[rev-vdW-DF2//r2SCAN+rVV10] clean W(110), reaction Mo(NMe2)4 → C8H23MoN4* + H* (by C-H scission; Mo(NMe2)4 = tetrakis(dimethylamido)molybdenum) at a full inhibitor layer of acetylacetone (enol) (bound by Hacac → C5H7O2* + ½ H2; 2.7 per nm²), less one molecule per cell,, 1.48 nm² cell (remark: not checked against measurements; an unconfirmed saddle; its electronic state is in doubt): transition-state energy relative to the adsorbed state = 0.65 eV
[HSE06-D3(BJ)//r2SCAN+rVV10] NH2/NH-terminated β-Si3N4(0001) (6.0 NH2/nm², 6.0 NH/nm²), etch step (*N)2(*NH)SiBr + H2O(g) → (*N)2SiBr(OH)···*NH2 (H2O adding across the Si-N back bond (to *NH)), 1.50 nm² cell (remark: r2SCAN+rVV10 missed its lab check on barriers; a lower path may exist): ΔE‡ relative to the adsorbed reactants = 2.12 eV, ΔE‡ measured from the separated reactants = 1.64 eV
[ωB97M-V//r2SCAN+rVV10] low-cristobalite SiO2(101) with 4.9 single silanol groups per square nanometre, reaction O-AlMe(OiPr)* + H → O-AlMe* + iPrOH (ligand's removal by a hydrogen atom; following O-H* + AlMe2(OiPr) → O-AlMe(OiPr)* + CH4; the grafted Al is bonded to one O and one OH of the surface), 1.63 nm² cell (remark: not checked against measurements): forward reaction barrier from the adsorbed state = 0.93 eV, apparent barrier referenced to separated reactants = 0.97 eV, reverse activation barrier measured from the adsorbed final state = 0.40 eV, overall energy barrier including desorption (largest rise from any state to a later one) = 1.23 eV
[rev-vdW-DF2//r2SCAN+rVV10] clean TiN(100) surface, reaction Mo(PhEt)2 → C16H19Mo* + H* (by C-H scission, on the surface's metal atoms; Mo(PhEt)2 = bis(ethylbenzene)molybdenum) at a full inhibitor layer of bis(dimethylamino)dimethylsilane (bound by SiMe2(NMe2)2 → SiC4H12N* + C2H6N*; 1.1 per nm²), 1.78 nm² cell (remark: not checked against measurements): transition-state energy relative to the adsorbed state = 1.95 eV
[r2SCAN+rVV10] otherwise H-passivated Si(110) surface, reaction SiCl4(g) → SiCl3* + Cl* (dissociative adsorption) at two bonded surface atoms (bare Si and bare Si), 1.25 nm² cell (remark: this method missed its lab check on barriers): forward reaction barrier from the adsorbed state = 0.38 eV, apparent barrier referenced to separated reactants = 0.02 eV, reverse barrier height Eb,rev = 2.28 eV, overall energy barrier (largest rise from any state to a later one) = 0.38 eV
[r2SCAN+rVV10] Ge(111):H (1 H per top Ge), etch step (*Ge)SiHF2 + HF(g) → *GeH + SiHF3(g) (HF breaking the last Si-Ge back bond), 1.25 nm² cell (remark: this method missed its lab check on barriers): ΔE‡ relative to the adsorbed reactants = 1.28 eV, ΔE‡ measured from the separated reactants = 1.01 eV, E(TS) − E(adsorbed products) = 2.48 eV
[HSE06-D3(BJ)//r2SCAN+rVV10] H-terminated Si(001)-(2×1), reaction GaCH3(g) + H* → GaH(CH3)* (insertion in a surface bond) at a surface Ge atom next to Si, 2.36 nm² cell (remark: not checked against measurements): barrier height ΔE‡ referenced to the adsorbed reactant state = 1.02 eV, E(TS) − E(separated reactants) = 0.21 eV, energy barrier in the reverse direction = 1.67 eV
[ωB97M-V//r2SCAN+rVV10] OH-terminated amorphous Al2O3 (7.2 OH nm⁻²), reaction C3H9Si* + H2 → C3H10Si + H* at a full inhibitor layer of hexamethyldisilazane (bound by SiMe3(NHSiMe3) + H* → SiC3H9* + SiC3H11N; 2.7 per nm²), 1.11 nm² cell (remark: r2SCAN+rVV10 missed its lab check on layers' densities and losses; one patch of a glass that a learned potential made; the slab has a lower form): transition-state energy relative to the adsorbed state = 2.29 eV, transition-state energy referenced to the reactants at infinite separation = 2.21 eV, energy change of reaction from isolated reactants to adsorbed products = 1.06 eV, E(separated products) − E(separated reactants) = 1.49 eV, energy cost of desorbing the volatile by-product = 0.43 eV
[ωB97M-V//r2SCAN+rVV10] fluorinated m-HfO2(-111), F areal density 18.3 × 10¹⁴ cm⁻², ligand transfer F* + AlCl(CH3)2 → Cl* + AlF(CH3)2, which hands Cl to a top Hf atom (originally bonded to 5 F and 3 O; already with 1 Cl in place of as many F), 1.31 nm² cell (remark: r2SCAN+rVV10 missed its lab check on barriers; a lower path may exist; the starting surface has a lower form; the surface is metastable, as it has a lower form): intrinsic barrier from the adsorbed state = 0.76 eV, energy of the TS referenced to the separated reactants = -0.72 eV, reverse reaction barrier with the products still adsorbed = 0.19 eV
[RPBE//r2SCAN+rVV10] F-covered Ru(0001) (4.0 F atoms per nm² on the terrace), etch step *RuO2F + *F → RuO2F2(g) (the Ru is an adatom, and takes F from the terrace), 1.01 nm² cell (remark: not checked against measurements; a higher saddle may lie on the way; a structure isn't fully relaxed; the path was followed in a higher electronic state): barrier height = 0.56 eV, reverse reaction barrier with the products still adsorbed = 0.17 eV
[ωB97M-V//r2SCAN+rVV10] GaN(0001), with three Cl for every four top Ga atoms, etch step *GaCl + *N + HF(g) + H2O(g) → *GaCl-F + *N-H + H2O(g) (HF splitting its H-F bond over GaCl and N, with H2O as the proton's relay), at a site where one N atom starts bonded to Ga at 1.93, Ga at 1.94, Ga at 1.95, Ga at 1.98 Å, 1.05 nm² cell (remark: not checked against measurements; a higher saddle may lie on the way; other bonds change too; the polar slab has an unscreened field; the saddle covers only a later part of the step): intrinsic barrier from the adsorbed state = 1.97 eV, energy of the TS referenced to the separated reactants = 0.69 eV, overall barrier including desorption (largest rise from any state to a later one) = 1.97 eV
[optB88-vdW//r2SCAN+rVV10] amorphous MoO3, OH coverage 4.1 nm⁻² (native MoOx model), reaction O-H* + HfCp2Cl2 → O-Hf(C5H5)2Cl* + HCl (HfCp2Cl2 = dichlorobis(cyclopentadienyl)hafnium), 1.46 nm² cell (remark: r2SCAN+rVV10 missed its lab check on barriers; from a constrained structure, not a true saddle; one patch of a glass that a learned potential made): transition-state energy relative to the adsorbed state = -0.07 eV, transition-state energy referenced to the reactants at infinite separation = -1.24 eV
[optB88-vdW//r2SCAN+rVV10] wurtzite CoO(0001) with 5.7 bridging OH per nm² (a model of cobalt's native oxide), reaction C5H7O2* + H2O → Hacac + OH* at a full inhibitor layer of acetylacetone (enol) (bound by Hacac + OH* → C5H7O2* + H2O; 2.8 per nm²), 1.40 nm² cell (remark: r2SCAN+rVV10 missed its lab check on layers' densities and losses; a higher saddle may lie on the way; a lower path may exist; includes a rearrangement of the surface; the saddle may be that of another motion; this method nearly closes the oxide's gap): transition-state energy relative to the adsorbed state = 1.60 eV
[r2SCAN+rVV10] Cu2O(100) model of the Cu native oxide, with 5.6 bridging OH sites per nm², reaction Ru(PhEt)(Et-chd) → Ru(PhEt)* + Et-chd (Ru(PhEt)(Et-chd) = (1-ethyl-1,4-cyclohexadiene)(ethylbenzene)ruthenium), 1.43 nm² cell (remark: this method missed its lab check on barriers; a higher saddle may lie on the way; a lower path may exist; crowded by its periodic images): transition-state energy relative to the adsorbed state = 2.49 eV
[rev-vdW-DF2//r2SCAN+rVV10] 4H-polytype SiC, (0001) surface with bilayer steps, remaining dangling bonds terminated by H, reaction PH3(g) → PH2* + H* (dissociative adsorption) at two neighbouring atoms of a step's edge (bare C and bare C), 2.62 nm² cell (remark: r2SCAN+rVV10 missed its lab check on barriers; a spin crossing wasn't calculated): forward reaction barrier from the adsorbed state = 0.06 eV, apparent barrier referenced to separated reactants = -1.50 eV, reverse barrier height Eb,rev = 2.05 eV
[rev-vdW-DF2//r2SCAN+rVV10] clean Mo(110), reaction SiMe3Cl → SiC3H9* + Cl* (SiMe3Cl = chlorotrimethylsilane), 1.12 nm² cell (remark: r2SCAN+rVV10 missed its lab check on barriers): transition-state energy relative to the adsorbed state = 0.37 eV, transition-state energy referenced to the reactants at infinite separation = -0.32 eV